Simulation summary

GGA-PBEsol run on TiAl₇ (Fm3̄m) finished: N(E) within ~0.2 eV of E_F = 0.655 states/eV per atom, C11 = 139.0 GPa, C12 = 73.70 GPa
GGA-PBEsol run on HfFeAl₅ (P4/mmm), P = 5 GPa finished: N(E) within ~0.2 eV of E_F = 0.377 states/eV per atom
GGA-PBEsol run on Cu3Ti-type Cu₃Sn, strained +1.5% in shear between [010] and [100] finished: N(E) within ~0.2 eV of E_F = 0.267 states/eV per atom, strain energy per atom = 0.662 meV atom⁻¹, tangential stress = 0.980 GPa
GGA-PBEsol run on Ga₂Al₂N₃P (Cm) finished: N(E) within ~0.2 eV of E_F = 0.033 states/eV per atom
GGA-PBEsol run on Ti₂Cr (I4/mmm), biaxially strained by +3% in the (001) plane, cell otherwise fixed finished: N(E) within ~0.2 eV of E_F = 1.825 states/eV per atom, mean magnitude of the group velocity on the Fermi surface = 2.308 10⁵ m/s, strain energy per atom = 26.81 meV atom⁻¹, average of the two in-plane principal stresses (tension taken as positive) = 9.143 GPa
GGA-PBEsol run on TiNiCu₄Al₂ (Pmmm), biaxially strained by +2% in the (010) plane, cell otherwise fixed finished: N(E) within ~0.2 eV of E_F = 0.611 states/eV per atom, strain energy per atom = 9.904 meV atom⁻¹, average of the two in-plane principal stresses (tension taken as positive) = 6.005 GPa
BEEF-vdW run on TaSiSe₂ (P6₃/mmc) finished: N(E) within ~0.2 eV of E_F = 0.407 states/eV per atom
r²SCAN run on Pd₇Pb (Fm3̄m) finished: N(E) within ~0.2 eV of E_F = 1.184 states/eV per atom